Simulation summary

## Ti₄CN (space group I4̄m2), 1 + 1 superlattice
r2SCAN+rVV10 results
calculated electronic band gap: 0.00 eV

## Al2Ga2N2PAs (space group Amm2), 1 + 1 superlattice
r2SCAN+rVV10 results
electronic DOS in a window of about ±0.4 eV centered on the Fermi energy: 0.070 states/eV per atom

## HfTiCSi (space group Pm)
PBEsol+DMFT results
maximum long-time d-shell magnetic moment in the paramagnetic phase: 0.076 Bohr magnetons
maximum equal-time d-shell moment: 1.568 Bohr magnetons
quasiparticle mass renormalisation: 1.070

## zinc silicon diphosphide (space group R3m)
r2SCAN results
E_form: -0.27 eV atom⁻¹
experimental value: ZnSiP2 (I-42d): formation enthalpy -123.9 kJ/mol

## wurtzite mercury(II) telluride
Stillinger-Weber (force field) results
K_0: 42 GPa
experimental value: HgTe (zincblende, F-43m): bulk modulus 47.5 GPa (low-temperature limit)

## AlGaS₂Te (space group Imm2), 1 + 1 superlattice
AM05 results
electron effective mass m*: 0.36 m_0

## Mo₂W₂Ir₂PtAg (space group Pm), 2 + 2 superlattice
PBEsol results
mean atomic volume: 14.9 Å³ per atom

## Fe4CoIr7 (space group Cmmm)
HSE06 results
remark: not the ground state
calculated electronic band gap: 0.00 eV